Simulation summary

Compound, Space group, Functional, Energy spacing of the two uppermost valence bands [eV]
BaWN3 (barium tungsten nitride), "P2, no. 3", r2SCAN meta-GGA, 0.27
Ra3Ir2H12, P-3m1, r2SCAN meta-GGA, 0.00
Na3Al2(PO4)2F3, Cmc21, r2SCAN meta-GGA, 0.27
Mg2TeSe, I-42d, r2SCAN+rVV10, 0.04